Calculated properties

formula; symmetry; theory; remark; result
Zr₄CuGe; I422; r²SCAN; the crystal is unstable; energy given off on taking up H2 1.97 eV per molecule
tetragonal Fe₃B; I-4; r²SCAN; -; bulk modulus 194 GPa
SrGe(BO3)2; R-3; r²SCAN; -; "density 4.26 g/cm³; energy above competing phases 14 meV/atom; cohesive energy 6.10 eV/atom"
Cs2Se3; Cmc21; r2SCAN+rVV10; -; "shear modulus 8 GPa; Young's modulus 19 GPa"